{"compound": "gas-phase dissociation CoEt(CO)3 → CoEt(CO)2 + CO", "method": "r²SCAN-D4//ωB97X-D3(BJ)", "remark": "not checked against measurements", "bond dissociation energy at 0 K [eV]": 1.42}
{"compound": "adatom of scandium on the L12 Al3Sc(211) surface terminated by both aluminum and scandium", "system": "lowest-energy termination, no surface reconstruction", "method": "PBEsol + transition-state theory with r²SCAN vibrations", "remark": "the same calculation in r2SCAN missed its lab check on pure metals' adatoms; a lower path may exist", "log10 of the defect's own diffusion coefficient in cm²/s at 300 °C (across [01-1])": -14.7, "log10 of the surface mass-transport diffusivity δD in cm³/s at 100 °C (across [01-1], stoichiometric crystal)": -48.5, "log10 of the surface mass-transport diffusivity δD in cm³/s at 300 °C (across [01-1], stoichiometric crystal)": -34.4, "log10 of the surface mass-transport diffusivity δD in cm³/s at 400 °C (across [01-1], stoichiometric crystal)": -30.6}
{"compound": "OH/4H-SiC(0001) (one OH on every first-layer Si)", "system": "reaction OH* + aniline → NHPh* + H2O, supercell area of 0.98 nm²", "method": "HSE06-D3(BJ)//r²SCAN+rVV10", "remark": "not checked against measurements; on the hexagonally stacked one of this polytype's two terraces", "reaction energy (from the separated reactants to the adsorbed products) [eV]": 0.59, "reaction energy (from the separated reactants to the separated products) [eV]": 1.12, "reaction energy (from the separated reactants to the separated products, with the surface annealed) [eV]": 1.02, "desorption energy of the gaseous product [eV]": 0.54}
{"compound": "(0001)-oriented α-Al2O3 with a bare surface", "system": "band of the C-H stretch of CH3 bonded to N (the 2nd highest in wavenumber of 3 such; 2 modes per cell) at the reacting site after the step SiMe3(NMe2) → SiMe3* + NMe2*, simulation cell of 1.4 nm²", "method": "DFT-PBEsol", "remark": "the product may have lower forms", "mean length of the stretching bonds [Å]": 1.115}